{"compound": "cesium lithium iodide Cs₂Li₃I₅", "space_group": "No. 12", "system": "(3 1 -1) facet, terminated by Li over Cs, from the bulk band edges", "method": "HSE06", "ionisation energy [eV]": 5.97}
{"compound": "Y5AgTe4", "space_group": "I4/m", "system": "(110) surface, ending in Te over Y", "method": "r2SCAN+rVV10", "out-of-plane displacement of outer tellurium atoms (positive away from the slab centre) [Å]": 0.19}
{"compound": "Sc8As4S3", "space_group": "C2/m", "system": "(010) surface, ending in Sc4As2S over Sc4As2S2", "method": "r²SCAN", "workfunction [eV]": 3.26}
{"compound": "beta-zirconium nitride bromide", "system": "Br vacancy defect", "method": "r2SCAN+rVV10 with HSE06 band edges", "donor level (+/0) below Ec [eV]": 0.10}